Calculated properties

MgPd2Ga5 (space group Immm)
functional: r²SCAN
mean Mg Bader volume: 7.3 Å³
mean Pd Bader volume: 22.7 Å³
mean Ga Bader volume: 16.5 Å³

SrCaPdO3 (space group Imm2)
functional: r2SCAN shifted to the HSE06 gap
refractive index along the a axis at 589 nm: 2.10
refractive index for 589 nm light polarised parallel to the b-axis: 2.41
refractive index for 589 nm light polarised parallel to the c-axis: 2.31

Ni2AgZn3 (space group P4/mmm)
functional: r²SCAN
absorption cross section per unit volume of a small sphere in water from 400 to 700 nm: 23 μm²/μm³
absorption cross section per unit volume of a small sphere in water from 700 to 1350 nm: 4.6 μm²/μm³

FrGaCr2O8 (space group P-3)
functional: r2SCAN+U
distance to the convex hull: 0.0 meV atom⁻¹
ρ_calc: 4.32 g cm⁻³
E_form (SOC): -1.889 eV atom⁻¹

CaIr4Ga6 (space group I-42m)
functional: r²SCAN
absorption cross section per unit volume of a small sphere in water from 400 to 700 nm: 20 μm²/μm³
absorption cross section per unit volume of a small sphere in water from 700 to 1350 nm: 6.2 μm²/μm³

Na3Pd3Cd2 (space group P-62m)
functional: r²SCAN
4d-projected electron count per Pd site in the occupied bands: 9.7
DOS-weighted average of E − E_F over occupied Pd 4d states: -2.32 eV
4d-projected electron count per Cd site in the occupied bands: 10
DOS-weighted average of E − E_F over occupied Cd 4d states: -8.91 eV

BaSr2RhO6 (space group P21/c)
functional: r²SCAN
mean Ba Bader volume: 23.2 Å³
mean Sr Bader volume: 17.1 Å³
mean Rh Bader volume: 9.7 Å³
mean O Bader volume: 14.7 Å³

ScRhAl (space group Pnma)
functional: r²SCAN
single-crystal elastic constant C44: 57.7 GPa
single-crystal elastic constant C55: 37.0 GPa
single-crystal elastic constant C66: 33.3 GPa

Zr3NiIrPdAl3 (space group P-6)
functional: r²SCAN
Zr-4d N(E_F) per eV per Zr atom: 0.46
Ni-3d N(E_F) per eV per Ni atom: 0.25
Ir-5d N(E_F) per eV per Ir atom: 0.29
Pd-4d N(E_F) per eV per Pd atom: 0.15
Al-3p N(E_F) per eV per Al atom: 0.23

Zr3NiRh2Ga3 (space group P-62m)
functional: r²SCAN
unscreened free-carrier plasma energy ħω_p: 3.31 eV
smallest principal Drude plasma energy ħω_p: 1.73 eV
ħω of the lowest plasmon: 16.29 eV
total solar absorptance of an opaque surface: 44 %
daylight transmission at 10 nm thickness: 17 %
spectral width of the hyperbolic regime: 0.05 eV

Bi2ZnO6 (space group P42/mnm)
functional: r²SCAN
E_form: -1.05 eV atom⁻¹

CsTcO4 (space group Pnma)
functional: r²SCAN
single-crystal elastic constant C44: 6.7 GPa
single-crystal elastic constant C55: 9.0 GPa
single-crystal elastic constant C66: 6.5 GPa